Relaxed structures from a DFT study of a vacancy of O next to interstitial H in Al2O3 (C2/m); at a 3-fold site of O

They can include metastable forms, forms that only their symmetry keeps from distorting, and reference structures, such as a clean host or a free molecule. Many lattices were held, and may come from another functional. Learned potentials proposed many of the starting structures, and made any amorphous part.

A supercell with the defect (40 Al, 1 H and 59 O atoms, charge +1), relaxed in r2SCAN:
100
Lattice="4.5511 -7.275 5.4425 -4.5511 -7.275 -5.4425 2.7066 0 -10.9108" pbc="T T T"
Al -1.17 -7.276 -14.731
O -0.765 -7.278 -13.012
Al -1.099 -8.73 -11.878
Al -1.095 -5.795 -11.922
O 0.756 -11.665 -11.304
O 0.756 -5.794 -11.305
O 0.75 -2.905 -11.267
O 0.765 -8.73 -11.189
O -1.203 -7.3 -10.493
Al 0.632 -10.306 -10.028
Al 0.632 -7.154 -10.029
Al 0.594 -4.328 -9.909
O 2.435 -13.097 -9.582
O 2.402 -10.171 -9.565
O 2.402 -7.288 -9.565
O 2.435 -4.362 -9.582
O 2.439 -1.455 -9.572
Al 3.37 -11.637 -9.305
Al 3.381 -8.73 -9.299
Al -2.537 -7.273 -9.276
Al 3.37 -5.822 -9.306
Al 3.382 -2.908 -9.288
O 0.29 -11.641 -8.795
O 0.29 -5.819 -8.796
O 0.273 -2.902 -8.767
H 0.256 -8.731 -8.644
O 3.775 -11.626 -7.601
O 3.78 -8.73 -7.595
O -2.089 -7.288 -7.579
O 3.775 -5.833 -7.602
O 3.786 -2.907 -7.569
Al 0.675 -11.646 -7.077
Al 0.675 -5.813 -7.078
Al 0.68 -2.906 -7.059
Al 0.687 -8.729 -6.99
O 1.623 -13.097 -6.782
O 1.616 -10.184 -6.806
O 1.617 -7.275 -6.805
O 1.623 -4.363 -6.783
O 1.626 -1.455 -6.763
Al 3.47 -10.179 -6.459
Al 3.471 -7.281 -6.459
Al 3.456 -4.39 -6.48
Al -2.444 -8.73 -6.429
Al -2.429 -5.822 -6.443
O -0.605 -11.644 -5.82
O -0.611 -8.729 -5.791
O 5.301 -7.279 -5.825
O -0.605 -5.815 -5.821
O -0.609 -2.907 -5.813
O 3.313 -11.64 -5.105
O 3.305 -8.73 -5.102
O -2.591 -7.274 -5.077
O 3.313 -5.819 -5.105
O 3.348 -2.886 -5.05
Al 5.148 -8.73 -4.464
Al 5.146 -5.857 -4.466
Al -0.761 -4.356 -4.46
Al -0.764 -10.188 -4.443
Al -0.765 -7.271 -4.443
O 1.085 -13.097 -4.135
O 1.081 -10.183 -4.138
O 1.081 -7.276 -4.138
O 1.085 -4.362 -4.136
O 1.083 -1.455 -4.129
Al 2.021 -11.639 -3.85
Al 2.022 -8.729 -3.839
Al 2.02 -5.82 -3.85
Al 2.014 -2.911 -3.833
O -1.074 -11.647 -3.327
O -1.081 -8.73 -3.299
O 4.824 -7.283 -3.324
O -1.074 -5.812 -3.327
O -1.076 -2.908 -3.316
O 2.425 -11.64 -2.141
O 2.416 -8.729 -2.132
O 2.425 -5.818 -2.141
O 2.462 -2.896 -2.137
Al -0.642 -11.657 -1.636
Al -0.664 -8.729 -1.598
Al 5.231 -7.279 -1.617
Al -0.642 -5.802 -1.637
Al -0.666 -2.904 -1.611
O 0.285 -13.108 -1.329
O 0.261 -10.19 -1.308
O 0.26 -7.269 -1.308
O 0.284 -4.351 -1.329
O 0.277 -1.455 -1.322
Al 2.113 -10.186 -1.001
Al 2.114 -7.273 -1.001
Al 2.122 -4.362 -1
O 3.942 -7.276 -0.371
O 1.951 -11.632 0.358
O 1.95 -8.73 0.362
O 1.951 -5.827 0.358
O 1.961 -2.91 0.366
Al 3.788 -8.73 0.992
Al 3.79 -5.827 0.983
O 3.476 -7.276 2.126
Al 3.885 -7.28 3.832

A supercell with the defect (40 Al, 1 H and 59 O atoms, charge +1), relaxed in HSE06:
100
Lattice="4.5511 -7.275 5.4425 -4.5511 -7.275 -5.4425 2.7066 0 -10.9108" pbc="T T T"
Al -1.171 -7.276 -14.73
O -0.77 -7.277 -13.011
Al -1.1 -8.73 -11.878
Al -1.097 -5.794 -11.924
O 0.756 -11.665 -11.309
O 0.756 -5.794 -11.309
O 0.75 -2.905 -11.269
O 0.765 -8.73 -11.19
O -1.202 -7.3 -10.491
Al 0.632 -10.31 -10.033
Al 0.632 -7.15 -10.033
Al 0.595 -4.326 -9.909
O 2.436 -13.098 -9.583
O 2.401 -10.171 -9.566
O 2.401 -7.288 -9.566
O 2.436 -4.362 -9.583
O 2.44 -1.455 -9.572
Al 3.368 -11.637 -9.306
Al 3.378 -8.73 -9.299
Al -2.538 -7.274 -9.275
Al 3.368 -5.823 -9.306
Al 3.38 -2.908 -9.287
O 0.295 -11.641 -8.797
O 0.294 -5.819 -8.798
O 0.277 -2.901 -8.767
H 0.25 -8.731 -8.638
O 3.77 -11.626 -7.601
O 3.775 -8.73 -7.594
O -2.093 -7.288 -7.578
O 3.77 -5.834 -7.602
O 3.781 -2.907 -7.569
Al 0.677 -11.646 -7.079
Al 0.676 -5.814 -7.08
Al 0.682 -2.906 -7.06
Al 0.69 -8.729 -6.986
O 1.622 -13.096 -6.782
O 1.615 -10.185 -6.803
O 1.616 -7.274 -6.803
O 1.622 -4.363 -6.783
O 1.624 -1.455 -6.762
Al 3.47 -10.178 -6.459
Al 3.47 -7.281 -6.459
Al 3.454 -4.391 -6.481
Al -2.444 -8.73 -6.429
Al -2.429 -5.822 -6.443
O -0.605 -11.644 -5.823
O -0.611 -8.73 -5.791
O 5.301 -7.279 -5.827
O -0.605 -5.815 -5.824
O -0.61 -2.908 -5.816
O 3.314 -11.64 -5.103
O 3.305 -8.73 -5.1
O -2.59 -7.274 -5.074
O 3.314 -5.819 -5.103
O 3.349 -2.885 -5.048
Al 5.148 -8.73 -4.464
Al 5.146 -5.858 -4.466
Al -0.76 -4.356 -4.461
Al -0.764 -10.188 -4.442
Al -0.764 -7.271 -4.442
O 1.087 -13.097 -4.137
O 1.082 -10.183 -4.138
O 1.082 -7.276 -4.138
O 1.087 -4.362 -4.137
O 1.085 -1.455 -4.129
Al 2.019 -11.639 -3.85
Al 2.02 -8.729 -3.838
Al 2.019 -5.82 -3.85
Al 2.013 -2.91 -3.832
O -1.069 -11.647 -3.328
O -1.077 -8.729 -3.299
O 4.828 -7.284 -3.325
O -1.069 -5.811 -3.328
O -1.071 -2.908 -3.317
O 2.42 -11.64 -2.141
O 2.411 -8.729 -2.131
O 2.42 -5.819 -2.141
O 2.458 -2.896 -2.135
Al -0.639 -11.657 -1.638
Al -0.662 -8.729 -1.598
Al 5.233 -7.279 -1.617
Al -0.639 -5.802 -1.638
Al -0.664 -2.904 -1.611
O 0.284 -13.108 -1.328
O 0.26 -10.19 -1.307
O 0.259 -7.269 -1.307
O 0.284 -4.351 -1.328
O 0.277 -1.455 -1.321
Al 2.113 -10.186 -1.001
Al 2.113 -7.273 -1.001
Al 2.122 -4.362 -1
O 3.942 -7.277 -0.373
O 1.951 -11.632 0.361
O 1.95 -8.73 0.365
O 1.951 -5.828 0.361
O 1.961 -2.91 0.369
Al 3.789 -8.729 0.993
Al 3.792 -5.828 0.982
O 3.481 -7.276 2.126
Al 3.887 -7.28 3.831

A supercell with the defect (40 Al, 1 H and 59 O atoms, charge +1), relaxed in PBEsol:
100
Lattice="4.5511 -7.275 5.4425 -4.5511 -7.275 -5.4425 2.7066 0 -10.9108" pbc="T T T"
Al -1.164 -7.276 -14.728
O -0.746 -7.278 -13.009
Al -1.097 -8.73 -11.878
Al -1.092 -5.797 -11.919
O 0.758 -11.668 -11.296
O 0.758 -5.791 -11.296
O 0.751 -2.905 -11.26
O 0.766 -8.73 -11.182
O -1.206 -7.3 -10.499
Al 0.63 -10.299 -10.021
Al 0.631 -7.161 -10.021
Al 0.593 -4.33 -9.911
O 2.432 -13.097 -9.579
O 2.401 -10.17 -9.56
O 2.402 -7.29 -9.559
O 2.432 -4.362 -9.579
O 2.435 -1.455 -9.569
Al 3.375 -11.637 -9.303
Al 3.39 -8.73 -9.296
Al -2.535 -7.273 -9.274
Al 3.375 -5.823 -9.303
Al 3.387 -2.909 -9.285
O 0.272 -11.639 -8.795
O 0.271 -5.82 -8.797
O 0.253 -2.903 -8.77
H 0.238 -8.73 -8.67
O 3.793 -11.626 -7.598
O 3.801 -8.73 -7.591
O -2.064 -7.29 -7.579
O 3.794 -5.833 -7.598
O 3.806 -2.906 -7.566
Al 0.671 -11.647 -7.077
Al 0.671 -5.813 -7.079
Al 0.675 -2.906 -7.062
Al 0.679 -8.729 -7
O 1.627 -13.098 -6.783
O 1.619 -10.183 -6.812
O 1.62 -7.276 -6.812
O 1.627 -4.362 -6.784
O 1.628 -1.455 -6.765
Al 3.471 -10.179 -6.458
Al 3.472 -7.281 -6.458
Al 3.459 -4.388 -6.477
Al -2.441 -8.73 -6.43
Al -2.427 -5.823 -6.443
O -0.603 -11.644 -5.811
O -0.61 -8.73 -5.784
O 5.303 -7.28 -5.817
O -0.603 -5.816 -5.811
O -0.608 -2.908 -5.806
O 3.311 -11.64 -5.112
O 3.302 -8.73 -5.11
O -2.593 -7.274 -5.087
O 3.311 -5.819 -5.111
O 3.345 -2.885 -5.057
Al 5.146 -8.73 -4.464
Al 5.144 -5.854 -4.467
Al -0.764 -4.357 -4.461
Al -0.766 -10.189 -4.443
Al -0.766 -7.271 -4.443
O 1.08 -13.096 -4.131
O 1.077 -10.184 -4.135
O 1.077 -7.276 -4.135
O 1.08 -4.363 -4.132
O 1.078 -1.455 -4.126
Al 2.026 -11.639 -3.847
Al 2.026 -8.729 -3.838
Al 2.025 -5.82 -3.847
Al 2.016 -2.911 -3.831
O -1.096 -11.647 -3.328
O -1.101 -8.73 -3.303
O 4.805 -7.282 -3.327
O -1.097 -5.812 -3.329
O -1.097 -2.908 -3.32
O 2.445 -11.641 -2.138
O 2.435 -8.729 -2.13
O 2.444 -5.818 -2.138
O 2.487 -2.895 -2.136
Al -0.647 -11.657 -1.637
Al -0.671 -8.73 -1.6
Al 5.227 -7.279 -1.619
Al -0.647 -5.802 -1.638
Al -0.673 -2.904 -1.614
O 0.289 -13.11 -1.333
O 0.264 -10.19 -1.311
O 0.263 -7.269 -1.31
O 0.288 -4.349 -1.333
O 0.282 -1.455 -1.328
Al 2.115 -10.186 -1.001
Al 2.115 -7.273 -1.001
Al 2.124 -4.361 -1
O 3.943 -7.276 -0.363
O 1.949 -11.633 0.35
O 1.949 -8.73 0.352
O 1.948 -5.826 0.35
O 1.958 -2.91 0.356
Al 3.785 -8.729 0.99
Al 3.787 -5.827 0.983
O 3.455 -7.276 2.123
Al 3.879 -7.281 3.829

A supercell with the defect (40 Al, 1 H and 59 O atoms, charge +1), relaxed in RPBE:
100
Lattice="4.5511 -7.275 5.4425 -4.5511 -7.275 -5.4425 2.7066 0 -10.9108" pbc="T T T"
Al -1.163 -7.276 -14.728
O -0.731 -7.279 -13.012
Al -1.093 -8.73 -11.881
Al -1.087 -5.797 -11.923
O 0.763 -11.667 -11.293
O 0.763 -5.792 -11.293
O 0.756 -2.905 -11.258
O 0.77 -8.73 -11.179
O -1.209 -7.303 -10.497
Al 0.626 -10.297 -10.013
Al 0.626 -7.164 -10.013
Al 0.588 -4.331 -9.905
O 2.43 -13.098 -9.573
O 2.399 -10.169 -9.554
O 2.399 -7.29 -9.553
O 2.43 -4.362 -9.574
O 2.434 -1.455 -9.563
Al 3.375 -11.637 -9.303
Al 3.39 -8.73 -9.295
Al -2.536 -7.273 -9.273
Al 3.374 -5.823 -9.303
Al 3.388 -2.909 -9.285
O 0.256 -11.638 -8.789
O 0.255 -5.822 -8.79
O 0.238 -2.903 -8.764
H 0.239 -8.73 -8.673
O 3.807 -11.626 -7.602
O 3.817 -8.73 -7.596
O -2.043 -7.291 -7.585
O 3.808 -5.833 -7.602
O 3.82 -2.906 -7.57
Al 0.671 -11.646 -7.076
Al 0.671 -5.813 -7.077
Al 0.675 -2.906 -7.061
Al 0.67 -8.73 -7.021
O 1.63 -13.098 -6.786
O 1.618 -10.179 -6.821
O 1.618 -7.28 -6.821
O 1.63 -4.362 -6.786
O 1.631 -1.455 -6.768
Al 3.473 -10.178 -6.463
Al 3.473 -7.282 -6.463
Al 3.464 -4.388 -6.48
Al -2.436 -8.73 -6.434
Al -2.422 -5.823 -6.448
O -0.598 -11.645 -5.808
O -0.604 -8.73 -5.788
O 5.307 -7.28 -5.815
O -0.598 -5.815 -5.809
O -0.604 -2.907 -5.804
O 3.305 -11.64 -5.113
O 3.297 -8.73 -5.111
O -2.597 -7.274 -5.089
O 3.305 -5.819 -5.113
O 3.342 -2.882 -5.054
Al 5.141 -8.73 -4.46
Al 5.14 -5.854 -4.462
Al -0.769 -4.357 -4.455
Al -0.77 -10.189 -4.44
Al -0.77 -7.271 -4.44
O 1.077 -13.096 -4.126
O 1.074 -10.185 -4.13
O 1.074 -7.274 -4.13
O 1.077 -4.362 -4.126
O 1.073 -1.455 -4.119
Al 2.025 -11.639 -3.847
Al 2.023 -8.729 -3.84
Al 2.025 -5.819 -3.847
Al 2.015 -2.911 -3.83
O -1.113 -11.647 -3.323
O -1.116 -8.73 -3.299
O 4.79 -7.282 -3.321
O -1.113 -5.812 -3.323
O -1.114 -2.908 -3.314
O 2.46 -11.641 -2.143
O 2.449 -8.729 -2.137
O 2.46 -5.817 -2.143
O 2.508 -2.893 -2.142
Al -0.647 -11.657 -1.637
Al -0.673 -8.73 -1.6
Al 5.226 -7.279 -1.618
Al -0.647 -5.802 -1.637
Al -0.674 -2.903 -1.613
O 0.292 -13.11 -1.339
O 0.265 -10.189 -1.316
O 0.265 -7.27 -1.316
O 0.292 -4.349 -1.339
O 0.285 -1.455 -1.334
Al 2.118 -10.186 -1.007
Al 2.118 -7.273 -1.007
Al 2.129 -4.361 -1.005
O 3.947 -7.277 -0.361
O 1.943 -11.633 0.348
O 1.943 -5.827 0.349
O 1.943 -8.729 0.351
O 1.954 -2.91 0.354
Al 3.78 -8.729 0.995
Al 3.782 -5.827 0.988
O 3.438 -7.276 2.129
Al 3.878 -7.281 3.83
